Simulation summary

reconstructed amorphous InGaZnO4 with OH, recoil ejection of Zn from the surface, kick along the outward normal to the Zn atom, which has 4 Zn-O bonds to the surface and lies 1.66 Å below the highest atom, 1.16 nm² cell at 0 K, one trajectory after a recoil of 14.99 eV, the departing fragment being the kicked atoms with any ligands that hung on them, less any that have broken away by r2SCAN molecular dynamics (remark: a learned potential made the glass) -> normal-component kinetic energy of the leaving fragment at 8.13 fs 14.09 eV, normal-component kinetic energy of the leaving fragment at 16.71 fs 12.44 eV, normal-component kinetic energy of the leaving fragment at 24.19 fs 10.94 eV, normal-component kinetic energy of the leaving fragment at 33.19 fs 9.06 eV, normal-component kinetic energy of the leaving fragment at 43.69 fs 6.89 eV, normal-component kinetic energy of the leaving fragment at 55.69 fs 4.86 eV
initially bare monoclinic HfO2(-111), then modified (O replaced by 2 F: 10.7 per nm²), recoil ejection of HfF2 from the surface, kick along the outward normal to the group HfF2 as a whole, which has 4 Hf-F bonds to the surface and whose Hf lies 1.63 Å below the highest atom, 1.31 nm² cell at 0 K, one trajectory after a recoil of 10.88 eV, the departing fragment being the kicked atoms with any ligands that hung on them, less any that have broken away by r2SCAN molecular dynamics (remark: may be off, as the trajectory didn't conserve energy well) -> normal-component kinetic energy of the leaving fragment at 16.85 fs 9.76 eV, normal-component kinetic energy of the leaving fragment at 34.72 fs 7.76 eV, normal-component kinetic energy of the leaving fragment at 55.72 fs 5.43 eV, normal-component kinetic energy of the leaving fragment at 82.72 fs 3.75 eV, normal-component kinetic energy of the leaving fragment at 109.72 fs 2.43 eV, normal-component kinetic energy of the leaving fragment at 147.46 fs 2.52 eV